DFT results

Sr2FeN2 (C2/m) | r²SCAN | electron effective mass m*: 1.30 mₑ
Rb2ZrTe3O12 (No. 166) | r²SCAN | electron effective mass m*: 0.50 mₑ
ZnMoO4 (C2/m) | r²SCAN | electron effective mass m*: 3.50 mₑ
TlPbI2Cl (Cmcm) | r2SCAN+rVV10 | electron effective mass m*: 0.46 mₑ
α-Tl2Te2O5 | r2SCAN+rVV10 | electron effective mass m*: 0.65 mₑ
CsH3P2O7·H2O (No. 2) | r²SCAN | electron effective mass m*: 0.51 mₑ
Na2Se2O7 (No. 2) | r²SCAN | electron effective mass m*: 0.65 mₑ
Hf(BH4)4 (No. 215) | r2SCAN+rVV10 | electron effective mass m*: 1.20 mₑ
TmHI2 (No. 160) | r2SCAN+rVV10 | electron effective mass m*: 0.73 mₑ
CaV2(P2O7)2 (No. 2) | r2SCAN+U | electron effective mass m*: 37.00 mₑ
Ru2O3F3 (No. 148) | r²SCAN | electron effective mass m*: 1.10 mₑ
LiLa2WO6 (No. 14) | r2SCAN+U | electron effective mass m*: 4.80 mₑ
Na3Sc3PaSe8 (No. 166) | r2SCAN+rVV10 | electron effective mass m*: 0.88 mₑ
C10H22O2Sn (No. 2) | r2SCAN+rVV10 | electron effective mass m*: 3.40 mₑ
CaNi2O4 (No. 13) | r2SCAN+U | electron effective mass m*: 2.20 mₑ
Mg8B5N10I (Imma) | r²SCAN | electron effective mass m*: 0.41 mₑ